amorphous In-Ga-Zn-O (In:Ga:Zn = 1:3:6), 12 O atoms (those within 4 Å of the defect) at an O vacancy (charge +2; the missing O was bonded to 1 In, 2 Ga and 1 Zn; nearest metals Zn at 2.3 Å, In at 2.6 Å, Ga at 2.8 Å, Ga at 2.9 Å and Ga at 3.1 Å) by r2SCAN meta-GGA (remark: not checked against measurements; a learned potential made the glass; without the cell's charged background, about 0.2 eV higher per unit of positive charge) -> mean initial-state O 1s core-level shift (CLS) in binding energy vs. the same atoms without the defect 0.00 eV
bond scission of adsorbed CH3C(O)CHCHCHCH that gives CH2C(O)CHCHCHCH* and H* on iridium (211) by RPBE//rev-vdW-DF2 (remark: not checked against measurements) -> ΔE_r (each adsorbed species calculated separately) -0.39 eV
SnLi (space group P2/m), structure optimized with r2SCAN, axes chosen so that c > a > b by HSE06 + Boltzmann transport with a constant mean free path (remark: the same calculation in r2SCAN missed its lab check; so anisotropic that a polycrystal's value can lie far from the mean) -> low-field ordinary Hall constant at 295 K, averaged over field directions (positive if hole-like) 1.08 ×10⁻¹⁰ m³/C
alpha-GeTe (space group R3m), Cr on Ge's site by r²SCAN+rVV10 with HSE06 band edges (remark: spin-orbit coupling matters here, and is left out; less sure for a partly filled d or f shell; this method missed its lab check) -> (0/-1) charge transition level above the VBM 0.47 eV, (0/-1) charge transition level below the CBM 0.25 eV
nickel (space group Fm-3m), neutral vacancy (V_Ni), ferromagnetic phase by PBEsol on rescaled RPBE geometries (remark: not checked against measurements) -> formation energy 1.60 eV [lab value: Ni (Fm-3m): vacancy formation energy 1.54 eV (two-state trapping model analysis, positron lifetime)]
N at the asymmetric 35.4° grain boundary (1 -4 1)/(-11 -4 5) (Σ27) in L12 Al3Sc, lowest arrangement found, 1.88 solute atoms per nm² by r2SCAN meta-GGA (remark: the solute changed the boundary's structure; a lower structure may exist) -> minimum N-Al distance 1.87 Å, mean Voronoi volume of the nitrogen solutes 10.0 Å³
reaction cyclo[CH2CH2CH2CHCH]* → cyclo[CH2CH2CHCHCH]* + H* on Si-terminated TiSi(210) (axes b < c < a) by optB88-vdW//rev-vdW-DF2 (remark: not checked against measurements) -> ΔE_r (each adsorbed species calculated separately) 0.50 eV
an O vacancy with added N near the interface of amorphous Al2O3 on amorphous InGaZnO4, 5.1 Å into the amorphous Al2O3 from interface 2 by HISS (remark: one site in one model; includes a wider rearrangement of the stack; not checked against measurements) -> E_b(N) at constant q = +1 (vs. free N atom, E_b > 0 means bound) 4.11 eV
the reaction CH3NC(CH3)(O)NCH3* + O* → CH3NC(CH3)(O)NCH2* + OH* on Co(0001) by r²SCAN+rVV10//rev-vdW-DF2 (remark: the same calculation in rev-vdW-DF2 missed its lab check) -> E_act vs. separately adsorbed reactants 1.13 eV
Si (space group P63/mmc), interstitial He at the I3 (T2) stacking fault on (0001), charge 0 by HSE06 on r²SCAN geometries (VASP) (remark: not checked against measurements) -> segregation energy at the most favorable site in or next to the fault (negative if bound) -0.003 eV
β-Si3N4(0001) terminated with 6.0 NH2 and 6.0 NH groups per nm², reaction N-GaEt2* + NH3 → N-GaEt(NH2)* + C2H6 (co-reactant's ligand exchange; following N-H* + GaEt3 → N-GaEt2* + C2H6; the grafted Ga is bonded to one N and one NH2 of the surface), surface supercell of 1.50 nm² by transition-state theory on ωB97M-V//r²SCAN+rVV10 (remark: r2SCAN+rVV10 missed its lab check on barriers) -> common logarithm of the rate constant in s⁻¹ for the adsorbed reactant to cross the barrier at 300 °C -0.8, common logarithm of the rate constant in s⁻¹ for the adsorbed reactant to cross the barrier at 400 °C 1.3
wurtzite GaN with In on 8.33% of the cation sites, stress-free, one quasi-random Ga44In4N48 cell by HSE06 hybrid DFT (remark: not checked against measurements) -> lattice constant a 3.214 Å, c-axis length 5.220 Å
amorphous InGaZnO4 (cooled at 270 K/ps), O atom (bonded to 2 In and 1 Ga; 3.09 Å from the defect) at an O vacancy (charge 0; the missing O was bonded to 1 In and 2 Ga; nearest metals Ga at 1.4 Å, Ga at 1.5 Å, In at 2.3 Å, In at 3.3 Å and In at 3.7 Å) by r2SCAN meta-GGA (remark: not checked against measurements; a learned potential made the glass; includes a lasting rearrangement of the glass; with the core hole its sign may differ) -> initial-state chemical shift of the O 1s binding energy from its mean in the defect-free film -0.24 eV, defect-induced initial-state shift in the O 1s binding energy of the same atom -0.08 eV
m-hafnium dioxide, H at an interstitial site neighboring Al substituting for Hf (H_i–Al_Hf), charge +1, spin 1/2, about C1 symmetry, nucleus: Hf with 7 O at 2.02 to 2.25 Å, 2.2 Å from the atom with the most spin by HSE06 hybrid DFT (remark: a lower, rearranged state exists) -> Voronoi atomic spin population ρ -0.007 electrons, d-orbital spin population in the atom's PAW sphere -0.007 electrons
hexagonal gallium mononitride, Ga interstitial (Ga_i), charge state +2, total spin 1/2, approximate point group C3v by PBEsol on HSE06 geometries -> integrated spin density summed over all Ga sites 0.44 electrons, integrated spin density summed over all N sites 0.56 electrons
α-AlF3(01-12), five-coordinated site, reaction Al(acac)2* + F* + Hacac(g) → Al(acac)3* + HF(g) at a top Al atom (originally bonded to 5 F), cell area 1.92 nm² by r²SCAN+rVV10 (remark: not checked against measurements; a state may be metastable) -> reaction energy ΔE for taking up the ligand 1.48 eV
monolayer of SnS2 sliding over an identically oriented HfS2 monolayer from the AbC AbC to the AbC BcA arrangement, bottom-up stacking notation, uppercase anions, strained into a commensurate 1×1 cell by rev-vdW-DF2 (remark: not checked against measurements; sensitive to the choice of valence shells) -> interlayer binding energy (in AbC AbC stacking) 17.98 meV/Å², sliding barrier (out of AbC AbC stacking) 23.04 meV per unit cell, sliding barrier per area (out of AbC AbC stacking) 2.003 meV/Å², sliding barrier (out of AbC BcA stacking) 6.89 meV per unit cell, peak interlayer shear stress (out of AbC AbC stacking) 409 MPa
SiH3SiH2SiH2* dissociation to SiH3SiH2* and SiH2* on the Si termination of ZrSi2(021) (c < a < b setting) by rev-vdW-DF2 (remark: not checked against measurements) -> ΔE_r (each adsorbed species calculated separately) -0.63 eV
amorphous SiO2, reaction Si-O + H2O → Si-OH + H-O of one molecule with one Si-O bond, at one 1.61 Å bond picked for a low transition state, with the attacked Si bonded to 4 O, and the leaving O to 2 Si at an angle of 132° to the bond, at the transition state by r²SCAN+rVV10 (remark: a learned potential made the glass; a higher saddle may lie on the way) -> imaginary frequency (rest of the glass fixed) 1000 cm-1, Si–O distance for the scissile bond (attacked to departing atom) 1.91 Å, distance between the attacked Si and the O of the molecule 1.75 Å, O–H distance (O from the molecule, H the transferred atom) 1.17 Å, distance between the leaving-group oxygen and the transferring hydrogen 1.27 Å
the third transition state in the aqueous cleavage of the Si-O bond of Si(OH)2F-OSi(OH)3 (a cluster model of SiO2) by NH3, 3 further explicit waters, etchant at 1 mol/L, associative path; at this point: 3 H transfers by B3LYP-D4/C-PCM -> Si(central)–O(leaving) bond length 1.819 Å, imaginary frequency magnitude 583 cm-1
gaseous RhH(PF3)3, name: hydridotris(trifluorophosphine)rhodium by ωB97M-V without VV10//ωB97X-D3(BJ) (remark: not checked against measurements) -> electronic contribution to the mean static polarizability 16.1 Å³
Ru(0001), with a full layer of H in fcc hollows, intact adsorbed AlCl3, coverage 0.99 per nm² by r²SCAN on r²SCAN+rVV10 geometries -> electron work function (EWF) with adsorbate 6.26 eV
monoclinic (P21/c) HfO2 with Sb on 18.8% of the cation sites and compensating vacancies on 4.69% of the O sites, stress-free, one quasi-random Hf26Sb6O61 cell by HSE06 on r²SCAN+rVV10 geometries (remark: not checked against measurements) -> calculated band-gap energy (counting any defect levels) 2.78 eV
bare (100) face of MgO, surface Mg atom (bonded to 5 O, and to F of the adsorbate; level with the adsorbate-free surface's top heavy atom; one of 2 alike) beside intact adsorbed CF2, at a coverage of 0.71/nm² by HSE06 ΔSCF on r²SCAN+rVV10 geometries (remark: its lab check passed, but had no case like this; at best metastable, as a reacted form is lower) -> Mg 2p3/2 core-level shift with respect to the substrate line 1.11 eV